crystal  space group  case  method  remark  result
TaSeS  #156  3/3 superlattice  SCAN+rVV10  -  average DOS within approximately ±0.4 eV of the Fermi level 0.620 states/eV per atom
Te₂Se  -  2D form, 2L, parallel orientation, Te eclipsing Te  HSE06+D3  doubtful: a label or description may not fit the structure that was computed  height difference Δz between the highest and lowest atoms 9.819 Å; center-to-center interlayer distance 6.405 Å